Computed values

compound	case	method	remark	result
SiO2(101) (α-cristobalite, 4.9 single silanols/nm²)	band of the Si-O stretch of OH bonded to Si and Zn (one mode per cell) at the reacting site after the step Zn-O-H* + Hf(NMe2)4 → Zn-O-Hf(NMe2)3* + HNMe2 (earlier: ZnMe2 binds at O-H and loses Me as CH4, then H2O replaces the grafted group's Me with OH, releasing CH4), in-plane cell area of 1.6 nm²	PBEsol	not checked against measurements; the product may have lower forms; rough, from few k-points	in-plane infrared intensity Ix + Iy per cell 190 km/mol
amorphous Si3N4 at surface coverages of 4.3 nm⁻² for NH2 and 4.3 nm⁻² for NH	band of the symmetric C-H stretch of CH3 bonded to N (mixed with the C-H stretch of CH3 bonded to N; the lower in wavenumber of 2 such; 4 modes per cell) at the reacting site after the step N-H* + Hf(NMe2)4 → N-Hf(NMe2)3* + HNMe2, in-plane cell area of 1.2 nm²	PBEsol	not checked against measurements; one small patch, and a learned potential made the glass; the product may have lower forms	infrared band strength per cell for out-of-plane polarisation 150 km/mol
amorphous InGaZnO4 surface carrying 6.9 × 10¹⁴ OH/cm²	band of the In-O stretch of OH bonded to Ga and In (mixed with the skeletal bend at OH bonded to Ga and In; skeletal bend at Mo bonded to Cl and four O; one mode per cell) at the reacting site before the step O-MoO2Cl* + H2O → O-MoO2(OH)* + HCl (earlier: MoO2Cl2 binds at O-H and loses Cl as HCl), in-plane cell area of 1.2 nm²	PBEsol	not checked against measurements; one small patch, and a learned potential made the glass; less sure, as it couples to atoms that were held	infrared band strength per cell for out-of-plane polarisation 9.4 km/mol
NH2/H-terminated Si(100)-(2×1) (one of each per dimer, all NH2 on the same side of the dimer row)	band of the C-H stretch of CH2 bonded to C and N (the higher in wavenumber of 2 such; 3 modes per cell) at the reacting site after the step N-H* + Hf(NEtMe)4 → N-Hf(NEtMe)3* + HNEtMe, in-plane cell area of 1.2 nm²	PBEsol	not checked against measurements; the product may have lower forms	infrared band strength per cell for out-of-plane polarisation 5.9 km/mol
bare Ge(100), with buckled dimers (p(2×2))	band of the N-C stretch of CH3 bonded to N (mixed with the C-C stretch of CH3 bonded to C; the 3rd highest in wavenumber of 3 such; 3 modes per cell) at the reacting site after the step Hf(NEtMe)4 → Hf(NEtMe)3* + NEtMe*, 1.3 nm² cell	rev-vdW-DF2	not checked against measurements; the product may have lower forms	infrared band strength per cell for out-of-plane polarisation 14 km/mol
hydroxylated α-Al2O3(0001) surface with 15.3 bridging OH groups per nm²	band of the wag of CH2 bonded to two C (one mode per cell) at the reacting site after the step Ru(chd)(CO)3 → Ru(chd)(CO)2* + CO (chd = 1,3-cyclohexadiene), in-plane cell area of 1.4 nm²	PBEsol	not checked against measurements; the product may have lower forms	infrared band strength per cell for out-of-plane polarisation 0.2 km/mol